DFT results

* amorphous GeO2, reaction Ge-O + H2 → Ge-H + H-O of one molecule with one Ge-O bond, at one 1.75 Å bond picked as typical, with the attacked Ge bonded to 4 O, and the leaving O to 2 Ge at an angle of 132° to the bond, at the transition state: r2SCAN+rVV10 (remark: a learned potential made the glass; reducing the cations instead may be far more favourable) Bader charge on Ge at the site of attack 2.42 e, QTAIM charge of the leaving O atom -1.25 e, QTAIM charge of the molecule's attacking H atom -0.38 e, net Bader charge on the transferring H 0.47 e